{"formula": "bare (100) face of TiN", "case": "inhibitor layer of butylamine (bound by BuNH2 → C4H10N* + ½ H2), cell footprint 1.78 nm²", "xc": "RPBE//r²SCAN+rVV10", "remark": "r2SCAN+rVV10 missed its lab check on layers' densities and losses", "coverage at saturation, defined by site exhaustion or by further molecules gaining over 0.5 eV less than the first [molecules per nm²]": 5.0}
{"formula": "methylated amorphous SiO2 as a model for SiOCH, with 2.8 Si–CH3 nm⁻² and 1.4 OH nm⁻²", "case": "inhibitor layer of butyl(dimethylamino)dimethylsilane (bound by SiMe2(nBu)(NMe2) + H* → SiC6H15* + C2H7N), cell footprint 1.45 nm²", "xc": "HSE06-D3(BJ)//r²SCAN+rVV10", "remark": "r2SCAN+rVV10 missed its lab check on layers' densities and losses; another form might fill its gaps; one patch of a glass that a learned potential made; the slab may have a lower form", "coverage at saturation, defined by site exhaustion or by further molecules gaining over 0.5 eV less than the first [molecules per nm²]": 0.7}
{"formula": "bare C54-TiSi2(001)", "case": "inhibitor layer of aniline (bound by aniline → C6H6N* + H*), 1.57 nm² cell", "xc": "optB88-vdW//r²SCAN+rVV10", "remark": "r2SCAN+rVV10 missed its lab check on layers' densities and losses; the full layer is bonded otherwise than a lone molecule; the slab has a lower form", "coverage at saturation, defined by site exhaustion or by further molecules gaining over 1.0 eV less than the first [molecules per nm²]": 5.1}
{"formula": "amorphous Al2O3 with 7.2×10¹⁴ OH/cm²", "case": "inhibitor layer of 1,3-diisopropylimidazol-2-ylidene (bound by IiPr → IiPr*), cell footprint 1.11 nm²", "xc": "optB88-vdW//r²SCAN+rVV10", "remark": "r2SCAN+rVV10 missed its lab check on layers' densities and losses; one more molecule would fit; one patch of a glass that a learned potential made; the slab has a lower form", "coverage at saturation, defined by site exhaustion or by further molecules gaining over 0.5 eV less than the first [molecules per nm²]": 0.9}
{"formula": "bare Ru(0001) slab", "case": "inhibitor layer of FC6H4NH2 (bound by FC6H4NH2 → C6H5NF* + ½ H2), cell footprint 1.57 nm²", "xc": "RPBE//r²SCAN+rVV10", "remark": "r2SCAN+rVV10 missed its lab check on layers' densities and losses", "coverage at saturation, defined by site exhaustion or by further molecules gaining over 2.0 eV less than the first [molecules per nm²]": 3.2}
{"formula": "OH-terminated a-WO3 (4.1 OH/nm²) as a model for tungsten native oxide", "case": "inhibitor layer of acetylacetone (enol) (bound by Hacac → C5H7O2* + H*), cell footprint 1.46 nm²", "xc": "r²SCAN+rVV10", "remark": "this method missed its lab check on layers' densities and losses; one more molecule would fit; one patch of a glass that a learned potential made; this layer may not form", "coverage at saturation, defined by site exhaustion or by further molecules gaining over 0.5 eV less than the first [molecules per nm²]": 0.7}
{"formula": "bare W(110) slab", "case": "inhibitor layer of thiophene (bound by thiophene → C4H4S*), cell footprint 1.48 nm²", "xc": "r²SCAN+rVV10", "remark": "this method missed its lab check on layers' densities and losses", "coverage at saturation, defined by site exhaustion or by further molecules gaining over 2.0 eV less than the first [molecules per nm²]": 2.7}
{"formula": "beta-Si3N4 (0001) with 6.0 OH and 6.0 NH groups per nm²", "case": "inhibitor layer of trimethoxy(propyl)silane (bound by Si(nPr)(OMe)3 + H* → SiC5H13O2* + CH4O), cell footprint 1.50 nm²", "xc": "rev-vdW-DF2//r²SCAN+rVV10", "remark": "r2SCAN+rVV10 missed its lab check on layers' densities and losses; the slab has a lower form; this layer may not form", "coverage at saturation, defined by site exhaustion or by further molecules gaining over 0.5 eV less than the first [molecules per nm²]": 2.0}
{"formula": "bare Cu(111)", "case": "inhibitor layer of pentanenitrile (bound by BuCN → C5H8N* + ½ H2), 1.48 nm² cell", "xc": "optB88-vdW//r²SCAN+rVV10", "remark": "r2SCAN+rVV10 missed its lab check on layers' densities and losses; the full layer is unfavourable at 200 °C and 100 Pa; this layer may not form", "coverage at saturation, defined by site exhaustion or by further molecules gaining over 0.5 eV less than the first [molecules per nm²]": 6.1}
{"formula": "amorphous HfO2 with 6.7×10¹⁴ OH/cm²", "case": "inhibitor layer of (tert-butyl)(dimethylamino)dimethylsilane (bound by SiMe2(tBu)(NMe2) + H* → SiC6H15* + C2H7N), cell footprint 1.19 nm²", "xc": "HSE06-D3(BJ)//r²SCAN+rVV10", "remark": "r2SCAN+rVV10 missed its lab check on layers' densities and losses; one patch of a glass that a learned potential made; this layer may not form", "coverage at saturation, defined by site exhaustion or by further molecules gaining over 0.5 eV less than the first [molecules per nm²]": 1.7}
{"formula": "amorphous MoO3 with 4.1 OH per nm² (a model of molybdenum's native oxide)", "case": "inhibitor layer of ethanol (bound by EtOH + OH* → C2H5O* + H2O), 1.46 nm² cell", "xc": "HSE06-D3(BJ)//r²SCAN+rVV10", "remark": "r2SCAN+rVV10 missed its lab check on layers' densities and losses; one patch of a glass that a learned potential made", "coverage at saturation, defined by site exhaustion or by further molecules gaining over 0.6 eV less than the first [molecules per nm²]": 3.4}
{"formula": "bare Mo(110) slab", "case": "inhibitor layer of 2,2,6,6-tetramethyl-3,5-heptanedione (enol) (bound by Hthd → C11H19O2* + ½ H2), cell footprint 1.54 nm²", "xc": "optB88-vdW//r²SCAN+rVV10", "remark": "r2SCAN+rVV10 missed its lab check on layers' densities and losses", "coverage at saturation, defined by site exhaustion or by further molecules gaining over 2.0 eV less than the first [molecules per nm²]": 2.0}